| Crystal | Space group | Functional | Result | experiment |
|---|---|---|---|---|
| zinc-blende beryllium telluride | - | hybrid DFT (HSE06) | computed smallest valence-to-conduction band separation at the same k-point 4.48 eV | smallest direct gap = 4.1 eV (298 K) |
| Y2FeRuC2 | P42/mcm | DFT (PBEsol) | density ρ 6.44 g cm⁻³; energy above the convex hull of competing phases 119 meV atom⁻¹; total DOS at the Fermi energy 0.61 per eV per atom | - |
| ZnAl$_{2}$TaS$_{6}$ | P$\bar{1}$ | r2SCAN+rVV10 | net spin moment 0.00 μB/atom | - |
| Sr$_{3}$Tm$_{2}$Si$_{5}$ | P2$_{1}$/m | DFT (r2SCAN) | heat of formation -0.66 eV per atom | - |
| indium oxyfluoride | Fddd | hybrid DFT (HSE06) | computed bandgap 3.11 eV | - |
| B$_{13}$O$_{6}$S$_{9}$ | P321 | r2SCAN+rVV10 | density ρ 2.44 g cm⁻³; energy above the convex hull of competing phases 39 meV atom⁻¹; atomization energy per atom 5.72 eV per atom | - |
| KAg$_{3}$P | P6$_{3}$/mmc | DFT (r2SCAN) | cell volume per atom 23.0 Å³/atom | - |
| Mn$_{2}$O(SO$_{4}$) | I4$_{1}$/amd | hybrid DFT (HSE06) | average altermagnetic spin splitting (HSE06) 0.067 eV | - |